Computed values

Pd3ZrHf2 (space group P4/mmm) was studied in r2SCAN meta-GGA, where its spectral reflectance R(λ) at 450 nm equals 30 %, its spectral reflectance R(λ) at 550 nm equals 58 %, its spectral reflectance R(λ) at 633 nm equals 65 % and its spectral reflectance R(λ) at 650 nm equals 65 %.
IrRhSc2 (space group P4/mmm) was studied in r2SCAN meta-GGA, where its spectral reflectance R(λ) at 450 nm equals 31 %, its spectral reflectance R(λ) at 550 nm equals 50 %, its spectral reflectance R(λ) at 633 nm equals 63 % and its spectral reflectance R(λ) at 650 nm equals 65 %.
InAgLa2 (space group Fm-3m) was studied in r2SCAN meta-GGA, where its spectral reflectance R(λ) at 450 nm equals 53 %, its spectral reflectance R(λ) at 550 nm equals 56 %, its spectral reflectance R(λ) at 633 nm equals 53 % and its spectral reflectance R(λ) at 650 nm equals 53 %.
In3Pd2Y (space group Immm) was studied in r2SCAN meta-GGA, where its spectral reflectance R(λ) at 450 nm equals 55 %, its spectral reflectance R(λ) at 550 nm equals 61 %, its spectral reflectance R(λ) at 633 nm equals 66 % and its spectral reflectance R(λ) at 650 nm equals 66 %.
Within r2SCAN meta-GGA, AgRu3Y4 (space group P4/mmm) is found to have a spectral reflectance R(λ) at 450 nm of 41 %, a spectral reflectance R(λ) at 550 nm of 48 %, a spectral reflectance R(λ) at 633 nm of 48 % and a spectral reflectance R(λ) at 650 nm of 49 %.
Within r2SCAN meta-GGA, Al6Ag2Ba (space group P4/mmm) is found to have a spectral reflectance R(λ) at 450 nm of 76 %, a spectral reflectance R(λ) at 550 nm of 74 %, a spectral reflectance R(λ) at 633 nm of 72 % and a spectral reflectance R(λ) at 650 nm of 72 %.
SnCu6Y12 (space group Im-3) was studied in r2SCAN meta-GGA, where its spectral reflectance R(λ) at 450 nm equals 50 %, its spectral reflectance R(λ) at 550 nm equals 55 %, its spectral reflectance R(λ) at 633 nm equals 50 % and its spectral reflectance R(λ) at 650 nm equals 50 %.
Within r2SCAN+rVV10, La3Bi (space group Pm-3m) is found to have a spectral reflectance R(λ) at 450 nm of 42 %, a spectral reflectance R(λ) at 550 nm of 56 %, a spectral reflectance R(λ) at 633 nm of 67 % and a spectral reflectance R(λ) at 650 nm of 67 %.
Within r2SCAN meta-GGA, Ca6ScS8 (space group Fm-3m) is found to have a spectral reflectance R(λ) at 450 nm of 14 %, a spectral reflectance R(λ) at 550 nm of 12 %, a spectral reflectance R(λ) at 633 nm of 10 % and a spectral reflectance R(λ) at 650 nm of 9 %.
Sn2ZnNi4Y (space group R-3m) was studied in r2SCAN meta-GGA, where its spectral reflectance R(λ) at 450 nm equals 40 %, its spectral reflectance R(λ) at 550 nm equals 54 %, its spectral reflectance R(λ) at 633 nm equals 59 % and its spectral reflectance R(λ) at 650 nm equals 59 %.
ZnPt2Ti (space group I4/mmm) was studied in r2SCAN meta-GGA, where its spectral reflectance R(λ) at 450 nm equals 51 %, its spectral reflectance R(λ) at 550 nm equals 56 %, its spectral reflectance R(λ) at 633 nm equals 54 % and its spectral reflectance R(λ) at 650 nm equals 53 %.
Ni8Hf3Mg (space group R3m) was studied in r2SCAN meta-GGA, where its spectral reflectance R(λ) at 450 nm equals 56 %, its spectral reflectance R(λ) at 550 nm equals 60 %, its spectral reflectance R(λ) at 633 nm equals 65 % and its spectral reflectance R(λ) at 650 nm equals 66 %.
Within r2SCAN meta-GGA, Sn2Au4K (space group I-4c2) is found to have a spectral reflectance R(λ) at 450 nm of 55 %, a spectral reflectance R(λ) at 550 nm of 49 %, a spectral reflectance R(λ) at 633 nm of 51 % and a spectral reflectance R(λ) at 650 nm of 50 %.
Within r2SCAN meta-GGA, Zn3Cu2Pt (space group P-3m1) is found to have a spectral reflectance R(λ) at 450 nm of 45 %, a spectral reflectance R(λ) at 550 nm of 74 %, a spectral reflectance R(λ) at 633 nm of 89 % and a spectral reflectance R(λ) at 650 nm of 90 %.
CaPd2GaGe (space group P4/nmm) was studied in r2SCAN meta-GGA, where its spectral reflectance R(λ) at 450 nm equals 53 %, its spectral reflectance R(λ) at 550 nm equals 68 %, its spectral reflectance R(λ) at 633 nm equals 72 % and its spectral reflectance R(λ) at 650 nm equals 73 %.
BiY6P2Se3 (space group C2/m) was studied in r2SCAN+rVV10, where its spectral reflectance R(λ) at 450 nm equals 28 %, its spectral reflectance R(λ) at 550 nm equals 22 %, its spectral reflectance R(λ) at 633 nm equals 20 % and its spectral reflectance R(λ) at 650 nm equals 19 %.
Within r2SCAN meta-GGA, TiGdGe (space group I4/mmm) is found to have a spectral reflectance R(λ) at 450 nm of 40 %, a spectral reflectance R(λ) at 550 nm of 48 %, a spectral reflectance R(λ) at 633 nm of 48 % and a spectral reflectance R(λ) at 650 nm of 49 %.
Within r2SCAN meta-GGA, NiZrBN (space group P4/nmm) is found to have a spectral reflectance R(λ) at 450 nm of 38 %, a spectral reflectance R(λ) at 550 nm of 44 %, a spectral reflectance R(λ) at 633 nm of 52 % and a spectral reflectance R(λ) at 650 nm of 53 %.
Within r2SCAN meta-GGA, CuIr4La2As3 (space group P-4m2) is found to have a spectral reflectance R(λ) at 450 nm of 45 %, a spectral reflectance R(λ) at 550 nm of 48 %, a spectral reflectance R(λ) at 633 nm of 50 % and a spectral reflectance R(λ) at 650 nm of 50 %.
Ga2Pd3La2 (space group Cmcm) was studied in r2SCAN meta-GGA, where its spectral reflectance R(λ) at 450 nm equals 47 %, its spectral reflectance R(λ) at 550 nm equals 48 %, its spectral reflectance R(λ) at 633 nm equals 52 % and its spectral reflectance R(λ) at 650 nm equals 54 %.
Within r2SCAN meta-GGA, V2Ru3Pt3 (space group Pmmm) is found to have a spectral reflectance R(λ) at 450 nm of 72 %, a spectral reflectance R(λ) at 550 nm of 71 %, a spectral reflectance R(λ) at 633 nm of 69 % and a spectral reflectance R(λ) at 650 nm of 69 %.
Within r2SCAN meta-GGA, GaAu4Cu3 (space group Pmma) is found to have a spectral reflectance R(λ) at 450 nm of 52 %, a spectral reflectance R(λ) at 550 nm of 63 %, a spectral reflectance R(λ) at 633 nm of 77 % and a spectral reflectance R(λ) at 650 nm of 80 %.
Hf3Ru2Ag (space group P4/mmm) was studied in r2SCAN meta-GGA, where its spectral reflectance R(λ) at 450 nm equals 43 %, its spectral reflectance R(λ) at 550 nm equals 50 %, its spectral reflectance R(λ) at 633 nm equals 53 % and its spectral reflectance R(λ) at 650 nm equals 53 %.
Within r2SCAN meta-GGA, BiIn2Ag2 (space group P4/mbm) is found to have a spectral reflectance R(λ) at 450 nm of 80 %, a spectral reflectance R(λ) at 550 nm of 82 %, a spectral reflectance R(λ) at 633 nm of 80 % and a spectral reflectance R(λ) at 650 nm of 80 %.
Within r2SCAN meta-GGA, Ba2CuAu3As4 (space group P-4m2) is found to have a spectral reflectance R(λ) at 450 nm of 43 %, a spectral reflectance R(λ) at 550 nm of 42 %, a spectral reflectance R(λ) at 633 nm of 41 % and a spectral reflectance R(λ) at 650 nm of 39 %.
Al3Co2La3 (space group C2/m) was studied in r2SCAN meta-GGA, where its spectral reflectance R(λ) at 450 nm equals 55 %, its spectral reflectance R(λ) at 550 nm equals 53 %, its spectral reflectance R(λ) at 633 nm equals 55 % and its spectral reflectance R(λ) at 650 nm equals 55 %.
Within r2SCAN meta-GGA, La4MgZn2Ga (space group R-3m) is found to have a spectral reflectance R(λ) at 450 nm of 55 %, a spectral reflectance R(λ) at 550 nm of 63 %, a spectral reflectance R(λ) at 633 nm of 60 % and a spectral reflectance R(λ) at 650 nm of 59 %.
Au3Pd4Zr (space group I4/mmm) was studied in r2SCAN meta-GGA, where its spectral reflectance R(λ) at 450 nm equals 59 %, its spectral reflectance R(λ) at 550 nm equals 62 %, its spectral reflectance R(λ) at 633 nm equals 59 % and its spectral reflectance R(λ) at 650 nm equals 59 %.
Within r2SCAN meta-GGA, MgPd5Al (space group P4/mmm) is found to have a spectral reflectance R(λ) at 450 nm of 54 %, a spectral reflectance R(λ) at 550 nm of 57 %, a spectral reflectance R(λ) at 633 nm of 56 % and a spectral reflectance R(λ) at 650 nm of 56 %.
Al3Ga4AgLa2 (space group P-4m2) was studied in r2SCAN meta-GGA, where its spectral reflectance R(λ) at 450 nm equals 60 %, its spectral reflectance R(λ) at 550 nm equals 62 %, its spectral reflectance R(λ) at 633 nm equals 61 % and its spectral reflectance R(λ) at 650 nm equals 61 %.
BiPd6Ca12 (space group Im-3) was studied in r2SCAN meta-GGA, where its spectral reflectance R(λ) at 450 nm equals 48 %, its spectral reflectance R(λ) at 550 nm equals 49 %, its spectral reflectance R(λ) at 633 nm equals 42 % and its spectral reflectance R(λ) at 650 nm equals 43 %.
Co3FeY2 (space group P6_3/mmc) was studied in r2SCAN meta-GGA, where its spectral reflectance R(λ) at 450 nm equals 54 %, its spectral reflectance R(λ) at 550 nm equals 54 %, its spectral reflectance R(λ) at 633 nm equals 59 % and its spectral reflectance R(λ) at 650 nm equals 59 %.